Computed values

Mg1 O1, H(i)-H(i), charge 0, atom: Mg with 2 H at 1.84 to 1.98 Å and 5 O at 2.00 to 2.19 Å, 1.8 Å from the defect by r2SCAN ΔSCF (remark: such values missed their lab check, which had only other elements; the frozen core may make Mg's shifts 10 to 20% too large) => Mg 2p core-level shift relative to the perfect crystal 0.36 eV, initial-state contribution to the Mg 2p core-level shift relative to the perfect crystal 0.43 eV, ΔEB(Mg 2p) due to final-state effects (vs. the pristine host) -0.07 eV
monoclinic HfO2 (space group P21/c), W(Hf), net spin 2 μB at charge -2 and 1 μB at charge -3, in a metastable form at charge -3 by r²SCAN (remark: one charge is never the lowest (negative U); the same atoms are lower as another defect; one charge would lose its carrier to a band; this method missed its lab check) => triple acceptor level (2-/3-) above Ev 4.74 eV, triple acceptor level (2-/3-) below Ec -0.16 eV
a-InGaZnO4 model prepared by cooling at 3 K/ps, Ga atom (bonded to 4 O; 3.57 Å from the defect) at an O vacancy holding one H (charge -1; as H on metal; the missing O was bonded to 2 In and 1 Zn; nearest metals Zn at 1.4 Å, Ga at 1.5 Å, In at 2.4 Å, Zn at 2.9 Å and Zn at 3.5 Å) by HSE06 on r2SCAN geometries (remark: such values missed their lab check; a learned potential made the glass; metals trap two of the electrons, and in HSE06 such forms are almost never as stable as charge +1) => nuclear quadrupole coupling constant C_Q of ⁷¹Ga -29.9 MHz
H_i in a-In-Ga-O (In:Ga = 1:5), 180-atom sample no. 7, Fermi level at the conduction band minimum, against ½H2 by r²SCAN (remark: a learned potential made the glass; not checked against measurements; includes a lasting rearrangement of the glass) => energy of formation at the most favourable site as a hydroxyl group with two neighbouring trapped electrons (charge -1) 0.39 eV